Calculated properties

Sc3NbBe4Si4 [P-3m1], (01-13) surface / DFT (r2SCAN) / workfunction 4.03 eV
BaCdTe₂ (barium cadmium telluride) [P3m1] / r²SCAN, of the electrons alone, at long wavelengths / birefringence δ 0.001 / index of refraction (n) 2.610
Bi₂Sb₂Te₃ [R3̄m] / r²SCAN+rVV10 / bulk modulus B 35 GPa
ScTi(BO₃)₂ [P2/c] / hybrid DFT (HSE06) / calculated Eg 2.83 eV
LaYCS [R3m] / hybrid DFT (HSE06) / calculated Eg 0.74 eV
Sc₅As₄Se [I4/m] / DFT (r2SCAN) / magnetic moment per atom 0.00 μ_B/atom
Zn₂InOF₅ [P2₁] / r²SCAN+rVV10 / modulus of rigidity (G) 31 GPa / E 83 GPa
CsAgIn₂Te₄ (cesium silver indium telluride) [C2/c] / Boltzmann equation in r²SCAN / r2SCAN coherence fraction κC/(κP + κC) at 300 K 41 % / ratio of κL in the most conductive direction to that in the least conductive at 300 K (Boltzmann transport, r²SCAN) 1.87 / κ_lat along the lowest-conductivity axis (T = 300 K, BTE, r²SCAN) 0.22 W m-1 K-1 / mode-averaged phonon linewidth normalized by frequency at 300 K with the r2SCAN meta-GGA 4.1 % / direction-averaged lattice contribution to the thermal conductivity at 300 K from Boltzmann transport theory at the r2SCAN level 0.33 W m-1 K-1
RuN₃F₂ [P1̄] / r²SCAN+rVV10 / atomic volume 14.8 Å^3/atom
Ca₃BeO (calcium beryllium oxide) [Pm3̄m], (211) surface / DFT (r2SCAN) / workfunction 2.76 eV
Ca2MgC3O9 [Cc], temperature: 300 / Boltzmann equation in PET-MAD, on a structure that the potential relaxed and DFT didn't / wave-like tunneling fraction of κL at 300 K from the Boltzmann transport equation with a machine learning potential 51.00 % / MLIP-BTE ratio of four-phonon to total scattering for heat-conducting modes at T = 300 K 23.0 % / phonon mean free path at 50% cumulative lattice thermal conductivity at 300 K (BTE, machine-learning potential) 6.9 nm / κL along a at 300 K (MLIP, BTE) 1.10 W m-1 K-1 / MLIP-BTE κl ∥ b at 300 K 1.09 W m-1 K-1 / κph ∥ c (300 K, BTE, ML potential) 1.33 W m-1 K-1
Mg2SeS [I-42d] / hybrid DFT (HSE06) / calculated minimum direct band gap 3.96 eV / calculated energy gap including spin-orbit interaction 3.88 eV